two-atom system of uncharged H and Zn in free space, lowest-energy state found, with respect to the isolated atoms / scalar-relativistic r2SCAN (remark: not checked against measurements) / interaction energy (0.25 Å apart): 407.2 eV / interaction energy (0.3 Å apart): 261.9 eV / interaction energy (0.35 Å apart): 174.9 eV / interaction energy (0.4 Å apart): 121.1 eV / interaction energy (0.45 Å apart): 86.52 eV / interaction energy (0.5 Å apart): 63.48 eV
V_O in a-In-Ga-Zn-O (In:Ga:Zn = 1:1:4), model 1 (156 atoms/cell), Fermi level at E_C, reservoir ½O2 / DD-PBE0 (remark: a learned potential made the glass; not checked against measurements) / lowest formation energy plus long-range migration barrier (charge +2): 4.70 eV
adsorbate-free Mo(110), C atom (bonded to H and 2 C, and to Mo of the surface; C-C 1.43 to 1.45 Å, C-surface Mo 2.53 Å; one of 3 alike) of intact adsorbed benzaldehyde, at a coverage of 0.89/nm² / PBEsol ΔSCF on r2SCAN+rVV10 geometries (remark: its lab check passed, but had no case like this) / core-level C 1s binding energy (from the Fermi level, calibrated to one measured line): 284.72 eV
slab model of the monoclinic HfO2 (111) surface (P21/c, free-standing, 5 cation layers), ε_xx = ε_yy = -3%, clean slab / r2SCAN+rVV10 (remark: not checked against measurements) / in-plane stress along the cell's 7.04 Å edge (of the equally strained bulk crystal, positive if tensile): -14.22 GPa / in-plane stress perpendicular to the cell's 7.04 Å edge (of the equally strained bulk crystal, positive if tensile): -9.07 GPa / in-plane shear stress magnitude along the cell's 7.04 Å edge (of the equally strained bulk crystal): 2.47 GPa / surface stress along the cell's 7.04 Å edge (positive if tensile): 7.16 N/m / surface stress perpendicular to the cell's 7.04 Å edge (positive if tensile): 1.49 N/m / magnitude of the shear surface stress along the cell's 7.04 Å edge: 2.76 N/m
unimolecular decomposition of ZrOI(g) to ZrO(g) and I(g) / ωB97M-V//ωB97X-D3(BJ) (remark: not checked against measurements; a ground state's spin is unsure; spin-contaminated) / bond dissociation energy at 0 K: 3.30 eV
bare (010) surface of NiSi (space group Pnma, b < a and b < c), surface Ni atom (bonded to 4 Si, and to In of the adsorbate; 0.1 Å below the adsorbate-free surface's top heavy atom; one of 2 alike) beside reacted InMe3 (split into CH3In (on Ni and Si) and 2 × CH3 (on Si)), at a coverage of 0.89/nm² / r2SCAN ΔSCF on r2SCAN+rVV10 geometries (remark: its lab check passed, but had no case like this; the thin slab distorts; the surface is metastable, as it has a lower form; other products may be lower) / core-level Ni 2p3/2 binding-energy shift (relative to the substrate's own line): -0.84 eV / initial-state part of the Ni 2p3/2 shift (relative to the substrate's own line): -0.83 eV / final-state (screening) part of the Ni 2p3/2 shift (relative to the substrate's own line): -0.01 eV
amorphous Ga-Zn oxide (Ga:Zn = 2:1), O atom (bonded to 2 Ga and 1 Zn; 3.21 Å from the defect) at an O vacancy (charge 0; the missing O was bonded to 3 Ga; nearest metals Ga at 1.4 Å, Ga at 1.6 Å, Ga at 2.3 Å, Ga at 3.4 Å and Zn at 3.4 Å) / LAK on r2SCAN geometries (remark: such values missed their lab check; a learned potential made the glass) / quadrupole coupling C_Q of ¹⁷O: 5.29 MHz
gaseous chloromethane (CH3Cl), C atom (bonded to 3 H and Cl), gas phase, single molecule / PBEsol ΔSCF on r2SCAN+rVV10 geometries / core-level C 1s binding energy (from the vacuum level, calibrated to one measured line): 292.50 eV / core-level C 1s binding-energy shift (relative to C bonded to 4 H in gaseous CH4): 1.66 eV
amorphous Ga2O3, O atom (bonded to 3 Ga; 2.66 Å from the defect) at an O vacancy holding two H (charge 0; as two H on metals; the missing O was bonded to 3 Ga; nearest metals Ga at 1.7 Å, Ga at 1.9 Å, Ga at 2.1 Å, Ga at 2.9 Å and Ga at 3.2 Å) / DFT-r2SCAN (remark: such values missed their lab check; a learned potential made the glass) / quadrupole coupling C_Q of ¹⁷O: 3.90 MHz / field-gradient asymmetry η: 0.43
gas-phase reaction Zr(iBu)Cl3 → ZrHCl3 + Me2C=CH2 / transition-state theory on ωB97M-V//PBE0-D3(BJ) (remark: not checked against measurements; the saddle lies below the separated products) / log10 of the high-pressure rate constant in s⁻¹ (200 °C): 2.0 / log10 of the high-pressure rate constant in s⁻¹ (300 °C): 4.0 / log10 of the high-pressure rate constant in s⁻¹ (400 °C): 5.4
bare Ru(0001), C atom (in C4H11OSi; bonded to 3 H and Si, and to Ru of the surface) of reacted SiMe3(OEt) (split into C4H11OSi (on Ru) and CH3 (on Ru)), coverage 0.99 per nm² / RPBE ΔSCF on r2SCAN+rVV10 geometries (remark: its lab check passed, but had no case like this; other products may be lower) / core-level C 1s binding energy (from the Fermi level, calibrated to one measured line): 283.59 eV
Si dangling bond (backed by two Ge and one Si) with added CH3 near the interface of HfO2/SiO2 on Si0.75Ge0.25(001) strained to Si, 0.6 Å into the Si0.75Ge0.25 from interface 4, lower (001) face of Si0.75Ge0.25 against SiO2 / DFT-HSE06 (remark: one site in one model; shallow levels aren't counted; a lower structure may be missing) / stable charge across the gap of Si0.75Ge0.25: 0.00 e
4H-SiC, F_{C} center, global-minimum configuration found for each charge state / DD-r2SCAN (remark: not checked against measurements) / lowest principal value of the elastic dipole (positive if it expands the crystal) (charge 0): -6.5 eV / middle principal value of the elastic dipole (positive if it expands the crystal) (charge 0): 12.8 eV / highest principal value of the elastic dipole (positive if it expands the crystal) (charge 0): 21.1 eV
amorphous 1:1:2 indium-gallium-zinc oxide, Zn atom (neighbours O at 1.91, 1.93 and 1.98 Å; H at 1.80 Å; nearest metal Zn at 2.67 Å; 1.8 Å from the defect) at interstitial H (charge 0; as H on metal; nearest metals Zn at 1.8 Å, Zn at 1.8 Å, Ga at 2.5 Å, Zn at 2.9 Å and Zn at 3.0 Å) / LAK on r2SCAN geometries (remark: a learned potential made the glass; the structure isn't a minimum in HSE06; the isotropic part lacks core polarization; this form is never the stable one in HSE06) / isotropic ⁶⁷Zn hyperfine coupling: -40.2 MHz / principal ⁶⁷Zn hyperfine value (smallest in size): -25.0 MHz / principal ⁶⁷Zn hyperfine value (middle in size): -41.0 MHz / principal ⁶⁷Zn hyperfine value (largest in size): -54.5 MHz
[In(CH3N5)(OH)(H2O)4]²⁺ + CH2N5⁻ = [In(CH2N5)(CH3N5)(OH)(H2O)3]⁺ + H2O (aqueous), ligand, in any protonation state: 5-aminotetrazolate / ωB97M-V/SMD//B3LYP-D4 with no outer waters (remark: this method missed its lab check; the method's mean absolute error on like measurements is 8.1 log units) / log10 of the binding constant at 25 °C: 6.8 / standard Gibbs energy of reaction at 25 °C: -38.5 kJ/mol
α-cristobalite SiO2(101) surface with 4.9 single silanol groups per nm², C atom (bonded to 3 H and C) of intact adsorbed AlH3(NEtMe2), at a coverage of 0.61/nm² / r2SCAN ΔSCF on r2SCAN+rVV10 geometries (remark: its lab check passed, but had no case like this) / core-level C 1s binding energy (from the vacuum level of the adsorbate-free surface, calibrated to one measured line): 290.36 eV
cubic BN (F-43m, no. 216), Si_{N} center, q = +2, S = 3/2, without phonon–carrier scattering, n_def = 1×10²⁰ cm⁻³ / HSE06 (partly with r2SCAN force constants) + T-matrix and Boltzmann transport (remark: the same calculation in r2SCAN missed its lab check on dopants that give free carriers; the defect's scattering is probably a little low; leaves out scattering by the defect's spin or reorientation; from a small supercell, whose images affect the defect strongly) / reduction of the lattice thermal conductivity at 300 K: 52 % / added thermal resistivity at 300 K: 1.2 m K/kW
diamond cubic Si (Fd-3m), Bi migration by the vacancy mechanism, path: the lowest for long-range travel, on Si's site, paired with a vacancy of Si, charge -1 / DFT-r2SCAN (remark: a change of spin could lower the barrier; this method missed its lab check) / lowest principal value of the saddle's elastic dipole less the ground state's orientation average (positive if it expands the crystal): -14.1 eV / middle principal value of the saddle's elastic dipole less the ground state's orientation average (positive if it expands the crystal): -6.2 eV / highest principal value of the saddle's elastic dipole less the ground state's orientation average (positive if it expands the crystal): 1.6 eV
In on Hf's site near the interface of amorphous HfO2 on amorphous InGaZn4O7, 0.7 Å into the amorphous HfO2 from interface 1, at a site bonded to 5 O / DFT-HSE06 (remark: one site in one model) / net spin moment (charge state -1): 0.00 μB / length of the In atom's shortest bond, to O (charge state -1): 1.996 Å / intrinsic atomic orbital (IAO) charge of the In atom (charge state -1): 1.11 e
formation of cyclo[C(O)CH2CHCHCHCH2CH2CH]* and H* from cyclo[C(O)CH2CH2CHCHCH2CH2CH]* on the Cu(111) facet / rev-vdW-DF2 / C-H distance in the transition state (breaking bond): 1.62 Å / magnitude of the transition state's imaginary frequency (rigid slab): 1023 cm-1 / net Bader charge on the adsorbate in the transition state: -0.79 e / zero-point correction to the forward barrier: -0.19 eV
hydroxylated monoclinic ZrO2(-111), with 4.5 bridging OH per nm², reaction O-Zr(NEtMe)3* + H2O → O-Zr(NEtMe)2(OH)* + HNEtMe (co-reactant's ligand exchange; following O-H* + Zr(NEtMe)4 → O-Zr(NEtMe)3* + HNEtMe; the grafted Zr is bonded to two O of the surface), 1.33 nm² cell / HSE06-D3(BJ)//r2SCAN+rVV10 (remark: r2SCAN+rVV10 missed its lab check on barriers; the barrier may be largely the molecule's release from another site) / activation barrier (from the adsorbed state): 1.05 eV / transition-state energy (relative to the separated reactants): -0.07 eV / reverse barrier (from the adsorbed products): 0.68 eV
the gas-phase reaction ZrF4 + H2O → ZrF3(OH) + HF / r2SCAN-D4//PBE0-D3(BJ) (remark: not checked against measurements; the saddle lies below the separated products; the barrier from the reactants' complex may be much higher) / activation enthalpy at 298 K (one step, from separated reactants): -0.6 kJ/mol
polar orthorhombic (Pca21) ZrO2 with Sr on 3.12% of the cation sites and compensating vacancies on 1.56% of the O sites, (001) film at +2% biaxial strain, one quasi-random Zr31SrO63 cell / DFT (LDA) (remark: not checked against measurements) / mean static permittivity (at fixed strain): 26.9 / static permittivity normal to the film (at fixed strain): 28.2 / mean optical permittivity: 5.43 / static permittivity along the long axis a (at fixed strain): 23.0 / static permittivity along b (at fixed strain): 29.7 / static permittivity along the polar axis c (at fixed strain): 28.2
interstitial F in amorphous InGaZnO4 (cooling rate of 270 × 10¹² K/s), net charge -1, threefold-coordinated fluoride, F–Zn distance 2.09 Å, F–In distances 2.17 and 2.23 Å / DFT-r2SCAN (remark: a learned potential made the glass) / highest harmonic wavenumber of the defect's atoms, with the host held: 418 cm-1 / Bader charge of that F: -0.81 e
two-atom system of uncharged Zr and Tc in free space, energies in the center-of-mass system, collision at zero impact parameter, lowest state found / scalar-relativistic r2SCAN (remark: not checked against measurements) / distance of closest approach (at 1000 eV): 0.665 Å / distance of closest approach (at 3000 eV): 0.4727 Å
clean InP(110), surface In atom (bonded to 3 P, and to F of the adsorbate; 0.3 Å below the adsorbate-free surface's top heavy atom) beside reacted F2 (split into F (on P) and F (on In)), at a coverage of 0.68/nm² / r2SCAN ΔSCF on r2SCAN+rVV10 geometries (remark: its lab check passed, but had no case like this; its calibration, in a metal, may not carry over; other products may be lower) / core-level In 3d5/2 binding energy (from the vacuum level of the adsorbate-free surface, calibrated to one measured line): 449.01 eV
amorphous 4:2:3 indium-gallium-zinc oxide, In atom (bonded to 5 O; 3.51 Å from the defect) at an O vacancy holding one H (charge +1; as H on metal; the missing O was bonded to 2 In and 1 Zn; nearest metals In at 2.0 Å, Zn at 2.1 Å, In at 2.1 Å, Ga at 3.5 Å and In at 3.5 Å) / HSE06 on r2SCAN geometries (remark: such values missed their lab check, which had only other elements; a learned potential made the glass) / quadrupole coupling C_Q of ¹¹⁵In: 296 MHz
amorphous In-Zn-O with In:Zn = 2:1, In atom (bonded to 5 O; 2.52 Å from the defect) at interstitial H (charge -1; as a hydroxyl; nearest metals In at 2.3 Å, Zn at 2.3 Å, In at 2.4 Å, In at 2.5 Å and In at 2.9 Å) / DFT-r2SCAN (remark: not checked against measurements; a learned potential made the glass; it may ionize in a larger cell; metals trap two of the electrons, and in HSE06 such forms are almost never as stable as charge +1; includes a lasting rearrangement of the glass; without the cell's charged background, about 0.2 eV higher per unit of positive charge; with the core hole its sign may differ) / initial-state In 1s binding-energy shift (relative to its element's mean in the defect-free film): -0.20 eV / initial-state In 1s binding-energy shift (relative to the same atom without the defect): 0.07 eV
gaseous IrH2F, name: fluorodihydridoiridium / ωB97M-V//ωB97X-D3(BJ) / Ir 5d share of the orbital emptied by vertical ionization: 78 % / F 2p share of the orbital emptied by vertical ionization: 12 % / Ir 6s share of the orbital emptied by vertical ionization: 8 % / root-mean-square radius of the orbital emptied by vertical ionization: 1.2 Å
elementary step HCOOH* + F* ⟶ HCOO* + HF* on F-precovered Ir(111) at 11.6 F per nm², surface cell area 1.03 nm² / RPBE//rev-vdW-DF2 (remark: only an estimate, as no saddle converged) / activation barrier from the separately adsorbed reactants: 0.66 eV / energy of the transition state less that on the clean surface, both relative to the gas: 0.22 eV
anatase TiO2, v_{Ti}–v_{O} center, charge -1, spin 1/2, about Cs symmetry, nucleus: Ti with 6 O at 1.80 to 2.18 Å, 1.98 Å from the atom with the most spin, mean of 2 alike / DFT-HSE06 (remark: this charge is never the stable one) / net p spin on the atom (in its PAW sphere): -0.003 electrons / net d spin on the atom (in its PAW sphere): -0.026 electrons
fluorine substituting for oxygen in amorphous indium zinc oxide with In:Zn = 1:2, mean across 3 sites, defect anion's nearest neighbours 2 In and 1 Zn, Fermi level at E_c, referred to ½F2 and ½O2 / DFT-HSE06 (remark: a learned potential made the glass; not checked against measurements; the sites that gave a value needn't be typical; some sites trap no further electrons; some of its traps are shallow in r2SCAN, and may ionise in a larger cell) / formation energy (charge -1): 0.97 eV